Simulation summary

| crystal | space group | case | method | remark | result |
|---|---|---|---|---|---|
| K2NiF4-type K2CoF4 | I4/mmm | double counting: following, kelvin: 600 | r2SCAN+DMFT at 600 K, paramagnetic | - | largest long-lived local moment along one axis in paramagnetic DMFT 2.93 Bohr magnetons; maximum DMFT instantaneous local moment √⟨m_z²⟩ 2.94 Bohr magnetons |
| Gd3CuO6 | P-1 | - | r2SCAN+DMFT at 600 K, paramagnetic | - | largest long-lived local moment along one axis in paramagnetic DMFT 0.00 Bohr magnetons |
| Al4V2O9 | P-3c1, No. 165 | - | r2SCAN+DMFT at 600 K, paramagnetic | - | largest long-lived local moment along one axis in paramagnetic DMFT 1.96 Bohr magnetons |
| perovskite HoVO3 | - | double counting: following, kelvin: 600 | r2SCAN+DMFT at 600 K, paramagnetic | 4f moments left out | largest long-lived local moment along one axis in paramagnetic DMFT 1.91 Bohr magnetons |